Computed values

LaZnPO (R-3m) by DFT (r2SCAN) => rate of change of the band gap with pressure 23.7 meV/GPa, computed slope of E<sub>g</sub> versus the natural logarithm of volume -2.34 eV, computed slope of the minimum direct gap vs. ln(V/V<sub>0</sub>) -2.34 eV, bulk modulus −V(∂P/∂V) 98.6 GPa
CsU<sub>2</sub>O<sub>4</sub>F<sub>5</sub> (Cmcm) by DFT (r2SCAN) => hole effective mass along a 6.0 m₀, hole mass parallel to the c-axis 6.4 m₀, hole effective mass along [010] 7.2 m₀